Calculated properties

* LiAgMoCl6 (P-31c): r2SCAN+U magnetisation 0.11 T
* Cu₂TaS₄ (P4̄2m, tetragonal): r2SCAN+rVV10 magnetisation 0.070 T, spin polarisation at Fermi level -53 %
* Sc₂CoIn (P4/mmm, tetragonal): r2SCAN meta-GGA magnetisation 0.15 T, spin polarisation at Fermi level -9 %
* LiYCoF₆ (P4₂nm, tetragonal): r2SCAN+U magnetisation 0.31 T
* YbNp(PO₄)₂ (C2, monoclinic): r2SCAN meta-GGA magnetisation 0.23 T, spin polarisation at Fermi level 100 %
* La₃AuGe (P1̄, triclinic): r2SCAN meta-GGA magnetisation 0.004 T, spin polarisation at Fermi level 14 %
* GdYCr₂O₈ (I4̄m2, tetragonal): r2SCAN+U magnetisation 0.65 T
* CeMnO₄ (I4̄m2, tetragonal): r2SCAN+U magnetisation 0.41 T, spin polarisation at Fermi level 35 %
* VFe₅Ni₆ (C2/m, monoclinic): r2SCAN meta-GGA magnetisation 1.36 T, spin polarisation at Fermi level -28 %
* Sr₃Ca₃Ga₄ (Amm2, orthorhombic): r2SCAN meta-GGA magnetisation 0.012 T, spin polarisation at Fermi level 9 %
* C30H26Cu3N4O10 (P-1): r2SCAN+rVV10 magnetisation 0.017 T
* Hf₃Co₄Zn (R3̄m, rhombohedral): r2SCAN meta-GGA magnetisation 0.21 T, spin polarisation at Fermi level 63 %
* Mn3Se2S4 (P3m1): r2SCAN+rVV10 magnetisation 0.61 T, spin polarisation at Fermi level 97 %
* Na₃LiPu₂S₆ (C2/m, monoclinic): r2SCAN meta-GGA magnetisation 0.35 T
* Sc5Al (P4/mmm): r2SCAN meta-GGA magnetisation 0.14 T, spin polarisation at Fermi level 35 %
* TlGdW₂O₈ (P3̄m1, trigonal): r2SCAN meta-GGA magnetisation 0.34 T